Calculated properties

hybrid DFT (HSE06) run on ordered Ga0.75Al0.25P [P-43m, No. 215], Sb dopant on an Al site, chemically ordered alloy, elemental reservoirs (Δμi = 0 for all species) (remark: not checked against measurements) finished: formation energy with the Fermi level at midgap = 3.44 eV, most stable charge state with the Fermi level at midgap = 2 e, formation energy at the VBM for charge state +2 = 1.15 eV, formation energy at the VBM for charge state +1 = 2.38 eV, formation energy at the VBM for charge state 0 = 3.96 eV
hybrid DFT (HSE06) run on ordered GeSe0.75S0.25 [P-1, No. 2], O dopant on a Se site, ordered alloy, Wyckoff site 2i with 3 Ge neighbors at an average distance of 2.56 Å, chemical potentials of the pure elements (remark: not checked against measurements) finished: formation energy with the Fermi level at midgap = -1.15 eV, most stable charge state with the Fermi level at midgap = 0.00 e, formation energy at the VBM for charge state 0 = -1.15 eV, formation energy at the VBM for charge state -2 = 1.68 eV